Calculated properties

| Compound | Symmetry | Functional | E$_{form}$ [eV per atom] | measured |
|---|---|---|---|---|
| U$_{20}$Si$_{16}$C$_{3}$ | P6/mmm, hexagonal | r2SCAN | -0.38 | - |
| Sr$_{2}$CuZn$_{2}$P$_{3}$ | P6$_{3}$/mmc, hexagonal | r2SCAN | -0.88 | - |
| MgCd$_{2}$O$_{3}$ | Cc, monoclinic | r2SCAN | -1.72 | - |
| monoclinic LiVO3 | C2/c | r2SCAN | -2.53 | - |
| KMnCl3 | P4/mbm | r2SCAN+U | -1.90 | KMnCl3 (phase not stated): formation enthalpy -223.4 kcal/mol, or -1.938 eV/atom (298 K, solution calorimetry) |
| BaRu$_{2}$P$_{2}$ | I4/mmm, tetragonal | r2SCAN | -1.08 | - |
| HfZrC2 | P4/mmm | r2SCAN | -1.04 | - |
| Sc₂CrTeO₈ | Cmmm | r2SCAN | -2.49 | - |
| Ba$_{2}$ZnP$_{2}$ | Ibam, orthorhombic | r2SCAN+rVV10 | -1.11 | - |
| Zr$_{3}$AlN | Cmcm, orthorhombic | r2SCAN | -1.09 | - |
| (O$_{2}$)SnF$_{5}$ | C2, monoclinic | r2SCAN+rVV10 | -1.73 | - |
| Cd$_{2}$B$_{2}$O$_{5}$ | P-1, triclinic | r2SCAN | -2.06 | - |